{"compound": "antipolar orthorhombic (Pbca) Hf0.5Zr0.5O2 doped with 6.25 cat.% Ca, charge-compensated by oxygen vacancies on 3.12% of the O sites", "system": "stress-free, one quasi-random Hf15Zr15Ca2O62 cell", "method": "r2SCAN", "remark": "not checked against measurements", "short lattice constant of the pseudocubic cell [Å]": 5.027, "intermediate-length cell edge in the pseudocubic setting [Å]": 5.119, "longest edge of the pseudocubic cell [Å]": 5.267}